DFT results

Ta self-diffusion along the Σ5 (210)[001] symmetric tilt grain boundary in bcc Ta | r2SCAN (remark: this method missed its lab check) | formation energy of the Ta vacancy 0.92 eV | formation energy of the Ta self-interstitial 0.94 eV